According to a collision-limit estimate on ωB97M(2)//PBE0-D3(BJ), the gas-phase reaction BiH2(NHtBu) → BiH2 + NHtBu (remark: not checked against measurements) has a log₁₀ of the upper-bound high-pressure-limit rate coefficient in s⁻¹ at 200 °C of -2.9, a log₁₀ of the upper-bound high-pressure-limit rate coefficient in s⁻¹ at 300 °C of 0.9 and a log₁₀ of the upper-bound high-pressure-limit rate coefficient in s⁻¹ at 400 °C of 3.5.